compound & space group & functional & static refractive index n(0) & electronic part of the relative permittivity (ε$_{el}$) & RI at 589 nm & optical birefringence (λ → ∞) & 589 nm birefringence & ν$_{d}$ \\
\hline
Ra3CaTa2O9 & P-3m1 & r2SCAN shifted to the HSE06 gap & 2.03 & 4.12 & 2.07 & 0.020 & 0.022 & 37 \\